Calculated properties

Formula, Symmetry, System, Theory, Result
Li4CuF5, I4/mmm, -, SevenNet-l3i5 (machine-learned potential), polycrystalline shear modulus in the Voigt-Reuss-Hill approximation 19.21 GPa; Young's modulus E in the Hill approximation 52.34 GPa; elastic constant C11 103.2 GPa; elastic constant C12 49.34 GPa; elastic constant C13 48.48 GPa; elastic constant C33 77.20 GPa
orthorhombic PtPdSi2, Pmc21, "+3.6% biaxial strain in the (010) plane, other dimensions held", GGA-PBEsol, "near-Fermi-level density of states (DOS, window half-width ≈ 0.2 eV) 0.254 states/eV per atom; strain energy E_s 41.02 meV atom⁻¹; half-trace of the in-plane stress tensor (compression negative) 11.74 GPa"